First-principles data

Q: What does DFT-PBEsol give for Zn₆TiO₈ [Fm3̄m] (+1.5% uniaxial strain along [111], other dimensions held)?
A: The strain energy is 1.765 meV per atom and the uniaxial stress (tension positive) is 3.612 GPa.

Task: estimate the rVV10 result for ordered Sn₀.₆Ge₀.₄S₂ [P3̄m1] (-1.6% biaxial strain in the (0001) plane).
Answer: strain energy 5.197 meV per atom and mean in-plane normal stress in the tension-positive convention -2.395 GPa

Task: estimate the r2SCAN+rVV10 result for InGaTe3 [Cmc21] (+4.5% uniaxial strain along [100]).
Answer: strain energy 10.54 meV per atom and uniaxial stress (tension positive) 2.218 GPa

Q: What does MACE-MPA-0 (machine-learned potential) give for Ti₃ReNi₂ [P4/mmm] (-1.5% uniaxial strain along [100])?
A: The strain energy is 1.580 meV per atom and the uniaxial stress (tension positive) is -2.350 GPa.

Q: What does MACE-MPA-0+D3(BJ) (machine-learned potential) give for Zr2SnS2Se4 [P3m1] (+2.4% uniaxial strain along [11-20])?
A: The strain energy is 4.241 meV per atom and the uniaxial stress (tension positive) is 2.304 GPa.

Q: What does PET-OMat-S (machine-learned potential) give for LiScSn2O6 [R3] (-2.4% uniaxial strain along [0001])?
A: The strain energy is 3.577 meV per atom and the uniaxial stress (tension positive) is -3.926 GPa.

Q: What does DFT-r2SCAN give for LiCuSc2Se4 [I-42m] (+5.4% shear strain between [100] and [001])?
A: The strain energy is 3.455 meV per atom and the shear stress is 0.819 GPa.

Q: What does r2SCAN+D3(BJ)-ATM give for ZnBiI [Cmcm] (+1.6% uniaxial strain along [001])?
A: The strain energy is 1.094 meV per atom and the uniaxial stress (tension positive) is 0.597 GPa.